Simulation summary

formula, symmetry, system, functional, remark, net spin on the atom (in its Voronoi cell) [electrons], net p spin on the atom (in its PAW sphere) [electrons], net d spin on the atom (in its PAW sphere) [electrons]
monoclinic HfO2, P21/c, "C on O's site next to Sn on Hf's site, charge +1, spin 1/2, on the O site with 3 Hf at a mean 2.08 Å, about C1 symmetry, nucleus: Hf with 6 O at 2.04 to 2.17 Å and 1 C at 2.33 Å, 2.33 Å from the atom with the most spin", HSE06, this charge is never the stable one, 0.083, 0.005, 0.066